AlBN2 (No. 160), under uniaxial strain of +0.75% in the [0001] direction / PBEsol (remark: without LO-TO splitting) / highest phonon wavenumber at q = 0 (without LO–TO splitting) 1139 cm-1
Sn3Si7 (I-4m2), at 1.5 GPa / r2SCAN (remark: without LO-TO splitting) / highest phonon wavenumber at q = 0 (without LO–TO splitting) 476 cm-1
CuGe4S2Se3 (No. 160) / PBEsol (remark: without LO-TO splitting) / highest phonon wavenumber at q = 0 (without LO–TO splitting) 319 cm-1
K2BeO2 (No. 139) / MACE-MPA-0 (machine-learned potential) (remark: without LO-TO splitting) / highest phonon wavenumber at q = 0 (without LO–TO splitting) 1424 cm-1
Zr2VB4 (No. 71), at the lattice parameters of Ta2VB4 / r2SCAN (remark: without LO-TO splitting) / highest phonon wavenumber at q = 0 (without LO–TO splitting) 1041 cm-1
TiV2MoO6 (No. 146), -1.2% biaxial strain parallel to (11-20) / r2SCAN (remark: doubtful; without LO-TO splitting) / highest phonon wavenumber at q = 0 (without LO–TO splitting) 632 cm-1
BaCaCu (P4/nmm) / PBEsol (remark: without LO-TO splitting) / highest phonon wavenumber at q = 0 (without LO–TO splitting) 178 cm-1
Zn2CuAl (No. 65) / PBEsol (remark: without LO-TO splitting) / highest phonon wavenumber at q = 0 (without LO–TO splitting) 306 cm-1
Sr2LaTaO6 (C2/m) / PBEsol (remark: without LO-TO splitting) / highest phonon wavenumber at q = 0 (without LO–TO splitting) 768 cm-1
Cu2GaBS4 (No. 82), under uniaxial strain of +1.5% in the [100] direction / r2SCAN (remark: without LO-TO splitting) / highest phonon wavenumber at q = 0 (without LO–TO splitting) 599 cm-1
HfZr4S3Se7 (No. 156), under uniaxial strain of +3% in the [11-20] direction / r²SCAN+D3(BJ) (remark: without LO-TO splitting) / highest phonon wavenumber at q = 0 (without LO–TO splitting) 316 cm-1
GaPOS3 (No. 1) / r2SCAN (remark: without LO-TO splitting) / highest phonon wavenumber at q = 0 (without LO–TO splitting) 978 cm-1